Computed values

Crystal & Space group & System & Theory & Remark & Result \\
\hline
Nb & Im-3m & substitutional W, 1 in 32 & PBEsol & - & mean density of states in a window of roughly ±0.4 eV centred on EF 1.363 states/eV per atom \\
MoAlB & C2/c & Zn substituting for Al, 1 in 10 & vdW-DF-cx & - & mean density of states in a window of roughly ±0.4 eV centred on EF 0.221 states/eV per atom \\
Al6 Ta1 W1 & P4/mmm & neutral W-on-Ta antisite, 32-atom cell & PBEsol & doubtful: the cells may differ in a second way, such as a distortion that only some of them made, so their differences needn't come from the stated change & mean density of states in a window of roughly ±0.4 eV centred on EF 0.377 states/eV per atom \\
Nb1 Se4 V1 & P-6m2 & - & PBE & - & mean density of states in a window of roughly ±0.4 eV centred on EF 0.577 states/eV per atom; near-EF spin polarization -12.84 %; maximum site-projected spin moment 1.097 Bohr magnetons \\